First-principles data

At the r2SCAN+rVV10 level, polar orthorhombic ZrO2 (space group 29) with cation-site Nd at 6.25% and compensating O vacancies on 1.56% of the O sublattice (ε = -2% (biaxial), (001) film, Zr30Nd2O63 SQS supercell, uniform P reversal, spacer and polar layers trading places) (remark: 4f levels left out) shows a transition-state volume per cation of 33.56 Å^3 and a calculated electronic band gap (at the transition state) of 3.90 eV. At the r2SCAN+rVV10 level, layered hexagonal (held flat) GaN with In on 8.33% of the cation sites (clamped to the wurtzite phase's (0001) plane at -3% biaxial strain, one quasi-random Ga44In4N48 cell) shows a volume per cation site of 24.74 Å^3, a c/a of 1.899 and a mean in-plane stress (tensile positive) of -15.1 GPa. According to r2SCAN+rVV10, Al-doped ferroelectric orthorhombic ZrO2 (Pca2_1, 12.5% of cation sites) with charge-compensating vacancies on 3.12% of the O sites and the dopants successively filling adjacent cation planes perpendicular to the a axis (zero stress, Zr28Al4O62 supercell, lowest-energy unconstrained polarization switching path found for 32 formula units) (remark: the polar phase is strongly distorted) has a transition-state volume per cation of 33.37 Å^3 and a calculated electronic band gap (at the transition state) of 3.81 eV. According to r2SCAN+rVV10, polar orthorhombic Hf0.5Zr0.5O2 (space group 29) with cation-site Mg at 6.25% and compensating O vacancies on 3.12% of the O sublattice (ε = 0% (biaxial), (111) film, Hf15Zr15Mg2O62 SQS supercell, uniform P reversal, spacer and polar layers trading places) has a transition-state volume per cation of 33.44 Å^3 and a calculated electronic band gap (at the transition state) of 4.31 eV. According to r2SCAN+rVV10, polar orthorhombic HfO2 (space group 29) with cation-site Sc at 6.25% and compensating O vacancies on 1.56% of the O sublattice (ε = +1% (biaxial), (111) film, Hf30Sc2O63 SQS supercell, uniform P reversal, spacer and polar layers trading places) (remark: another path to the same state is lower) has a transition-state volume per cation of 34.85 Å^3 and a calculated electronic band gap (at the transition state) of 4.22 eV. According to r2SCAN+rVV10, wurtzite AlN co-doped with Li (12.5% of cation sites) and Hf (25% of cation sites) (zero external stress, single Al30Hf12Li6N48 SQS cell, concerted ferroelectric switching via layered hexagonal geometry) has a transition-state volume per cation of 22.17 Å^3, a c/a ratio in the transition-state geometry of 1.298 and a calculated electronic band gap (at the transition state) of 2.03 eV.